Calculated properties

| Compound | Case | Theory | Remark | Log10 of the forward rate constant in s⁻¹ (200 °C) | Log10 of the forward rate constant in s⁻¹ (300 °C) | Log10 of the forward rate constant in s⁻¹ (400 °C) |
|---|---|---|---|---|---|---|
| the reaction Al(CH3CH(CH2)CH3)(hfac)* → Al(CH3CH(CH2)CH3)* + hfac* on Al/Cu-terminated θ-CuAl2(101) | hfac: hexafluoroacetylacetonate | harmonic transition-state theory on rev-vdW-DF2 | this method missed its lab check on barriers; the saddle has no imaginary mode on a rigid slab | -0.4 | 2.0 | 3.8 |